| formula | functional | energy difference ΔE with respect to the starting configuration [eV] |
|---|---|---|
| Si: silicon with 3 C and 2 N added, structure cc8fe1 | PBEsol | -0.69 |